[LDA] YPm2Si2 [P4/mbm], compare: mixture (remark: 4f moments left out): largest atomic magnetic moment in the local density approximation = 0.00 Bohr magnetons